| formula | symmetry | system | functional | Seebeck coefficient (1e+18 cm⁻³ doping, 600 K) [uV/K] | Seebeck coefficient (1e+19 cm⁻³ doping, 600 K) [uV/K] | Seebeck coefficient (1e+20 cm⁻³ doping, 600 K) [uV/K] | Seebeck coefficient (1e+21 cm⁻³ doping, 600 K) [uV/K] |
|---|---|---|---|---|---|---|---|
| 3R beta-CuSCN | R3m | holes | r2SCAN with spin–orbit coupling | 648 | 450 | 257 | 95 |